Simulation summary

Within r²SCAN + SOC, electrons as charge carriers in monoclinic barium pentatitanate (P2_1/c) is found to have a Seebeck coefficient at 300 K (doping 1e+18 per cm³) of -626 μV/K, a Seebeck coefficient at 300 K (doping 1e+19 per cm³) of -428 μV/K, a Seebeck coefficient at 300 K (doping 1e+20 per cm³) of -236 μV/K and a Seebeck coefficient at 300 K (doping 1e+21 per cm³) of -77 μV/K. P-type transport in orthorhombic SnTiS3 (Pnma) was studied in r²SCAN + SOC (remark: The undoped crystal's own electrons and holes change the coefficient by 10 μV/K or more up to 10¹⁹ per cm³ at 600 K and up to 10²⁰ at 900 K, and the second set's often at heavier doping and lower temperature too. Those values hang on the gap, and on giving electrons and holes the same relaxation time. r2SCAN usually makes a gap too narrow. HSE06 gives these bands a gap of 0.82 eV), where its Seebeck coefficient at 300 K (doping 1e+18 per cm³) equals 483 μV/K, its Seebeck coefficient at 300 K (doping 1e+19 per cm³) equals 289 μV/K, its Seebeck coefficient at 300 K (doping 1e+20 per cm³) equals 116 μV/K and its Seebeck coefficient at 300 K (doping 1e+21 per cm³) equals 21 μV/K. Within r²SCAN + SOC, holes in AgBi2RhO6 (R3) (remark: The undoped crystal's own electrons and holes change the coefficient by 10 μV/K or more up to 10¹⁹ per cm³ at 300 K, up to 10²⁰ at 600 K and up to 10²¹ at 900 K, and the second set's often at heavier doping and lower temperature too. Those values, of which some even have their sign reversed, hang on the gap, and on giving electrons and holes the same relaxation time. r2SCAN usually makes a gap too narrow. HSE06 gives these bands a gap of 0.86 eV) is found to have a Seebeck coefficient at 300 K (doping 1e+18 per cm³) of 53 μV/K, a Seebeck coefficient at 300 K (doping 1e+19 per cm³) of 431 μV/K, a Seebeck coefficient at 300 K (doping 1e+20 per cm³) of 273 μV/K and a Seebeck coefficient at 300 K (doping 1e+21 per cm³) of 112 μV/K. Within HSE06 + SOC, electrons as charge carriers in orthorhombic CuP4N7 (Pmn2_1) is found to have a Seebeck coefficient at 300 K (doping 1e+18 per cm³) of -676 μV/K, a Seebeck coefficient at 300 K (doping 1e+19 per cm³) of -478 μV/K, a Seebeck coefficient at 300 K (doping 1e+20 per cm³) of -286 μV/K and a Seebeck coefficient at 300 K (doping 1e+21 per cm³) of -118 μV/K.